{"compound": "monoclinic ZrO2", "space_group": "P21/c", "system": "Cl–F defect pair (ClO–FO), charge -1, spin 1/2, on the O site with 3 Zr at a mean 2.09 Å and the O site with 3 Zr at a mean 2.09 Å, about C1 symmetry, nucleus: Cl with 4 Zr at 2.41 to 3.04 Å, 1 F at 2.64 Å and 3 O at 2.64 to 2.76 Å, part of the defect, 2.49 Å from the atom with the most spin", "method": "r2SCAN on HSE06 geometries", "remark": "this charge is never the stable one; the isotropic part lacks core polarization; in a test radical the isotropic part was over 25% off the all-electron value", "isotropic part of the ³⁵Cl hyperfine interaction [MHz]": -0.36, "³⁵Cl dipolar hyperfine constant T (A∥ = a_iso + 2T) [MHz]": 0.44}